| Compound | Symmetry | Method | Result |
|---|---|---|---|
| hexagonal MoGa$_2$O$_6$ | P6$_3$/mmc | r2SCAN meta-GGA | ρ$_{calc}$ 4.64 g/cm3; energy relative to competing phases 137 meV atom⁻¹; cohesive energy per atom 5.10 eV per atom |
| triclinic ordered InTe$_{0.5}$S$_{2.5}$ | P-1 | r2SCAN+rVV10 | ρ$_{calc}$ 4.43 g/cm3; energy relative to competing phases 29 meV atom⁻¹; cohesive energy per atom 3.35 eV per atom |
| orthorhombic NiFe$_3$P$_2$ | Pmc2$_1$ | r2SCAN meta-GGA | ρ$_{calc}$ 7.32 g/cm3; energy relative to competing phases 16 meV atom⁻¹; cohesive energy per atom 4.60 eV per atom; D(E$_F$) 0.31 per eV per atom |
| orthorhombic NbYO$_3$ | Pnma | r2SCAN meta-GGA | ρ$_{calc}$ 6.21 g/cm3; energy relative to competing phases 237 meV atom⁻¹; cohesive energy per atom 6.86 eV per atom |